Simulation summary

Re at the Σ5 (310)[001] symmetric tilt grain boundary in fcc Cu (substituting for Cu 2.1 Å from the boundary plane, one solute atom per 0.81 nm²) was studied in r²SCAN (remark: this method missed its lab check), where its segregation energy from a substitutional site in bulk Cu (negative if bound) equals -0.24 eV.